Computed values

monoclinic sodium iridate (C2/m) / HSE06+D3 / spin moment per Ir atom 0.49 Bohr magnetons [expt.: ordered moment = 0.22 μB (for Ir, zigzag order, neutron diffraction)]
RhSb3 (Im-3), on the r2SCAN structure / HSE06 with spin-orbit coupling / calculated direct gap E$_g$^dir 0.10 eV